Calculated properties

- dicobalt nitride (#65): DFT-r2SCAN total magnetic moment per atom 1.0 Bohr magnetons per atom
- VTi4Te4 (#87): r2SCAN+rVV10 total magnetic moment per atom 0.0 Bohr magnetons per atom